{"compound": "Pb2TiSnO6", "space_group": "P4/mmm", "system": "P4/mmm-type order, 33% pairs of dissimilar atoms", "method": "DFT-LDA", "calculated band gap [eV]": 1.78}